Within harmonic transition-state theory on rev-vdW-DF2, CH3OH* → CH2OH* + H* on Rh(211) precovered with 5.6 Cl/nm² (1.07 nm² cell) (remark: this method missed its lab check on clean surfaces' barriers; the barrier may be too high, as the path starts above the reactants' lowest state) is found to have a log10 of the forward rate constant in s⁻¹ at 200 °C of 5.9, a log10 of the forward rate constant in s⁻¹ at 300 °C of 7.1, a log10 of the forward rate constant in s⁻¹ at 400 °C of 7.9 and a log10 of the reverse reaction rate per site in s⁻¹ at unit coverages and 300 °C of 9.0.